First-principles data

We ran B2GP-PLYP-D3(BJ)//ωB97X-D3(BJ) on the electron-attachment-induced cleavage of vapor-phase GaF$_{2}$Cl into neutral GaF$_{2}$ and the atomic chlorine anion (remark: not checked against measurements) and found that its thermochemical threshold at 0 K is 0.58 eV. We ran transition-state theory on HSE06-D3(BJ)//r2SCAN+rVV10 with a ωB97M-V cluster correction on the etch step (*O)3SiF + HCl(g) → (*O)2SiClF + *OH (HCl breaking the Si-O back bond) on α-cristobalite SiO$_{2}$(101) slab terminated with F at an areal density of 4.9 nm⁻² (1.63 nm² cell) (remark: r2SCAN+rVV10 missed its lab check on barriers) and found that its log10(r/s⁻¹) for barrier crossing per vacant site from the gas at 1 Torr and 25 °C is -21.7, its log10(r/s⁻¹) for barrier crossing per vacant site from the gas at 1 Torr and 250 °C is -11.4, its log10(r/s⁻¹) for barrier crossing per vacant site from the gas at 1 Torr and 600 °C is -5.8, its decadic logarithm of the barrier-crossing rate constant in s⁻¹ from the adsorbed state at 25 °C is -16.4 and its decadic logarithm of the barrier-crossing rate constant in s⁻¹ from the adsorbed state at 250 °C is -5.0. When a substitutional gold atom ($\mathrm{Au_{Si}}$) in diamond cubic Si (space group Fd$\bar{3}$m, no. 227) (net spin 1 μB at charge 0 and 0 μB at charge -1) is calculated with HSE06 hybrid DFT (remark: the spin is unsure; such values missed their lab check), the PL band width W(0 K) for electron capture by the 0 state is 0.11 eV. When a tin-for-hafnium substitution ($\mathrm{Sn_{Hf}}$) in hafnon (HfSiO$_{4}$) (charge 0, atom: O with 1 Si at 1.63 Å, 1 Sn at 2.09 Å and 1 Hf at 2.26 Å, 2.1 Å from the defect) is calculated with HSE06 ΔSCF on r2SCAN geometries (remark: such values missed their lab check), the O 1s XPS chemical shift relative to the defect-free host is 0.14 eV. We ran r2SCAN + Landauer transport on the Σ29 (423)[11-2] symmetric tilt grain boundary in fcc Ir (remark: this method missed its lab check; may not be converged) and found that its specific resistance (resistance × area) is 0.544 fΩ m², its mean reflection coefficient for electrons is 51.6 % and its ballistic Landauer conductance per unit area is 0.9484 ×10¹⁵ S/m². When an N atom (bonded to 3 Si at 1.71 to 1.83 Å; 3.4 Å from the defect's centre; 0.4 Å into the amorphous SiO2 from the interface) at a Si dangling bond (backed by three Si) (charge -1; 1.0 Å into the Si from the interface) in a stack of SiO$_{2}$/Si(001) system with nitrogen incorporation is calculated with r2SCAN ΔSCF on HSE06 geometries (remark: atoms' shifts narrowly missed their lab check; one small model of the interface), the N 1s core-level binding energy referenced to the Si VBM, calibrated against one measured line is 397.11 eV. We ran scalar-relativistic LDA on an isolated pair of neutral Mn and Ga atoms (lowest electronic state found, spin-unrestricted) (remark: unlike r2SCAN's) and found that its number of excess majority-spin electrons at a distance of 1.1 Å is 0.00. When the reaction BH3(g) → BH2* + H* (dissociative adsorption; BH2 goes to the C atom and H to the Si atom) at an atom of a step's edge and a top atom bonded to it (bare C and bare Si) on H-covered 4H-SiC(0001) with bilayer steps, apart from the reacting sites (2.62 nm² cell) is calculated with RPBE//r2SCAN+rVV10 (remark: not checked against measurements), the E(product) − E(separated reactants) is -2.51 eV. We ran ωB97M-V//ωB97X-D3(BJ) on the gas-phase addition Nb((CH3)3CN)(N(CH3)2)3 + H2 → NbH((CH3)3CNH)(N(CH3)2)3 (remark: not checked against measurements) and found that its enthalpic barrier at 298 K from infinitely separated reactants along the singlet reaction path is 132.3 kJ/mol. When the 9 non-hydroxyl O atoms (those within 4 Å of the defect) at interstitial H (charge -1; as a hydroxyl; nearest metals In at 2.5 Å, In at 2.7 Å, Zn at 2.7 Å, In at 2.7 Å and In at 2.9 Å) in amorphous InGaZnO4 of low density (5.53 g/cm³) is calculated with r2SCAN meta-GGA (remark: not checked against measurements; a learned potential made the glass; metals trap two of the electrons, and in HSE06 such forms are almost never as stable as charge +1; includes a lasting rearrangement of the glass; without the cell's charged background, about 0.2 eV higher per unit of positive charge), the average O 1s XPS binding-energy shift (initial-state approximation, referenced to the same atoms without the defect) is -0.35 eV. We ran r2SCAN+rVV10 on a freestanding (011)-oriented ZrO$_{2}$ thin film 8 cation layers thick, cut from the ferroelectric orthorhombic Pca2_1 phase (polar axis c, with 5 H2O taken up on each face per 38 Å² cell) (remark: not checked against measurements) and found that its percent change in the distance between cation planes 7 and 8 with respect to the bulk (counting from the positively polarized surface) is 0.5 %. We ran HSE06-D3(BJ)//r2SCAN+rVV10 on the reaction GeH4(g) + Cl* → GeH3* + HCl(g) (exchange with a surface group; the two bonds swap partners) at a surface Ge atom next to Si on chlorine-covered silicon (001) 2×1 surface (2.36 nm² cell) (remark: not checked against measurements; includes a rearrangement after desorption) and found that its overall reaction barrier, maximum energy rise from any state to a subsequent state, including product desorption is 1.48 eV. We ran DD-r2SCAN on phosphorus interstitial migration in zircon-type ZrSiO$_{4}$ (path: the lowest for long-range travel along one line, charge -1) (remark: a rival form or path lies close; not checked against measurements) and found that its ΔV$_{m}$ (> 0 if the migration barrier rises under compression) is -0.7 Å3, its rate of change of the diffusion barrier with equibiaxial tensile strain in the (001) plane is -46 meV/%, its (∂E$_{m}$/∂ε)_min over orientations, uniaxial stress along [100], tension positive is -85 meV/% and its maximum strain derivative of the migration barrier over orientations, uniaxial stress along [100] (tensile strain positive) is 41 meV/%. We ran optB88-vdW//rev-vdW-DF2 on the reaction CH3CH2CH3* → CH3CH2CH2* + H* on Si-terminated Mo3Si(110) (remark: not checked against measurements) and found that its Δ$_{r}$E for separately adsorbed species is 0.29 eV. We ran r2SCAN+rVV10 on an N atom (bonded to 2 C) of intact adsorbed 1,2,4-triazole on Mo(110)-(2×1)-O (θ = 1/2, 3-fold hollow sites) (coverage 0.89 per nm²) and found that its N-C bond length (min) is 1.33 Å, its longest N-C bond distance is 1.34 Å and its height z (z = 0 at the top heavy atom of the adsorbate-free surface) is 3.3 Å. We ran PBEsol on HSE06 geometries on the model's 2 Si atoms bonded to three C and one H in the 4H-SiC in a stack of Al$_{2}$O$_{3}$/4H-SiC(0001) stack (remark: atoms' shifts narrowly missed their lab check; one small model of the interface; the frozen core made Si's shifts 12% too large in test molecules) and found that its mean initial-state Si 2p binding-energy shift (relative to the mean line inside the 4H-SiC) is -0.34 eV, its lowest initial-state Si 2p binding-energy shift (relative to the mean line inside the 4H-SiC) is -0.35 eV and its highest initial-state Si 2p binding-energy shift (relative to the mean line inside the 4H-SiC) is -0.34 eV.